DFT results

formula & theory & remark & E$_{bind}$ at the most favourable binding site, free-atom reference, positive when bound [eV] & energy of the lowest-energy site referenced to the adatom on the pristine sheet [eV] \\
\hline
single Mo atom on freestanding monolayer h-BN with a tetravacancy (one N and its three nearest neighbours missing) & RPBE on r²SCAN+rVV10 geometries & the same calculation in r2SCAN+rVV10 missed its lab check & 8.34 & -8.47 \\